DFT results

rev-vdW-DF2 gives the reaction H2* + F* → HF* + H* on Al-terminated γ-TiAl(110) (remark: not checked against measurements) a reaction energy (each species adsorbed separately) of 0.68 eV. PBEsol predicts that the Σ35 (513)[11-2] symmetric tilt grain boundary in bcc W (remark: the same calculation in r2SCAN missed its lab check) has a grain boundary energy of 2.810 J/m². RPA@PBEsol//r²SCAN+rVV10 predicts that AlMe2Cl adsorbed on Si0.5Ge0.5(100), with OH on each dimer's Si and H on its Ge, on alternate sides of the row (adsorbed as the whole molecule, 0.82 per square nanometre) (remark: not checked against measurements; one random arrangement of the alloy; counts from the monomer, though the vapour can be largely dimers) has an adsorption energy (negative if bound) of -1.42 eV. transition-state theory on HSE06-D3(BJ)//r²SCAN+rVV10 predicts that the reaction Ru(acac)2(CO)2 → Ru(acac)(CO)2* + acac* (Ru(acac)2(CO)2 = bis(acetylacetonato)dicarbonylruthenium) on Cu2O(100) with a bridging OH density of 5.6 nm⁻², as a model of the native oxide on Cu (1.43 nm² supercell, gas pressure 10 Pa) (remark: r2SCAN+rVV10 missed its lab check on sticking probabilities; a lower path may exist; with estimated vibrations) has a log10 of the rate constant of the reaction from the adsorbed state in s⁻¹ (250 °C) of 0.3. ωB97M-V/SMD//B3LYP-D4 gives the second transition state in the aqueous oxidation of the Si-Si bond of SiH3-SiH3 (a cluster model of silicon) by H2O2 with NH3 (3 further explicit waters, etchant at 1 mol/L, its parts already together, multistep oxidation; at this point: Si-O forms, Si-Si breaks and O-O breaks) a Si-Si Wiberg bond order (bond to the leaving group) of 0.73, an intrinsic atomic orbital charge on the central Si of 0.64 e and an intrinsic atomic orbital charge on the leaving Si of 0.33 e. r²SCAN+rVV10 predicts that the band of the Ge-H stretch of GeH bonded to three Si (one mode per cell) at the reacting site after the step H* + H* → H2(g) (with one atom from each of two neighbouring top atoms that aren't dimerised (SiH-H and GeH-H); each site atom also has an outer H) on Si(001)-(2×1):H surface (in-plane cell area of 2.4 nm²) (remark: not checked against measurements; this method's intensities are noisy on Si and Ge, and weak ones by twofold or more; the product may have lower forms) has an infrared intensity (per cell, field normal to the surface) of 27 km/mol. PBEsol ΔSCF on HSE06 geometries predicts that the mean line of the regular O atoms inside the amorphous Al2O3 in a stack of Al2O3 on (001)-oriented Ge (remark: one small model of the interface) has a core-level O 1s binding energy (from the valence band maximum of Ge, calibrated to one measured line) of 531.19 eV. r²SCAN with semicore states gives a Ga atom (bonded to 4 O at 1.81 to 1.91 Å) in underdense amorphous InGaZnO4 of density 4.75 g/cm³ (sample 5, generated by quenching, no defect introduced) (remark: such values missed their lab check; a learned potential made the glass) a quadrupole coupling C_Q of ⁷¹Ga of 13.4 MHz. RPBE predicts that interstitial C at the coincidence interface of Si-terminated NiSi2(111) with Ti-terminated TiN(111) (solute coverage 1 atom per 0.88 nm², 7:12 coincidence cell, 10.9° rotation, TiN strained -2.8% and -2.8%) (remark: the same calculation in r2SCAN missed its lab check; an idealized interface, with no sites tried inside the TiN; the conductor would break within itself first) has a Rice-Wang change in the work of separation per solute atom (negative if embrittling) (solute on the NiSi2 fracture surface) of 0.99 eV. HSE06 ΔSCF on r²SCAN geometries predicts that Al on Mg's site next to interstitial H in MgO [Fm-3m] (charge 0, atom: Al with 6 O at 1.79 to 2.02 Å, part of the defect) (remark: such values missed their lab check, which had only other elements) has a core-level Al 2p binding-energy shift (relative to Al on Mg's site at charge +1) of -0.76 eV. scalar-relativistic r²SCAN predicts that an isolated O⁰–Rh⁰ atom pair (lowest state identified, spin-unrestricted SCF) has an expectation value of S² (0.15 Å apart) of 3.77, an expectation value of S² (0.2 Å apart) of 3.75, an expectation value of S² (0.25 Å apart) of 3.75, an expectation value of S² (0.3 Å apart) of 3.75, an expectation value of S² (0.35 Å apart) of 3.75 and an expectation value of S² (0.4 Å apart) of 3.76. r²SCAN gives a freestanding 0.71-nm-thick (10-10)-oriented thin film of Os [P63/mmc] (6 atomic planes, top and bottom Os-terminated and truncated 0.79 Å above the next plane, [0001] transport at 300 K) (remark: not checked against measurements; magnetic here, unlike the bulk, perhaps spuriously; functionals differ widely on its moments) a ballistic conductance per width (Fermi level shifted by -0.2 eV) of 11.7 G₀/nm, a ballistic conductance per width (Fermi level shifted by -0.1 eV) of 12.0 G₀/nm, a ballistic conductance per width (Fermi level shifted by +0.1 eV) of 10.5 G₀/nm and a ballistic conductance per width (Fermi level shifted by +0.2 eV) of 9.95 G₀/nm.